Calculated properties

Rh(cod)Cp adsorbed on Rh(111) precovered with 7.6 CO per nm², 1.57 nm² cell, cod: 1,5-cyclooctadiene by rev-vdW-DF2 => d$_{min}$(C–Rh), adsorbate C to surface Rh 2.15 Å, d$_{max}$(Rh-C) within the adsorbate 2.42 Å, r$_{max}$(C–C), adsorbate-internal bonds 1.54 Å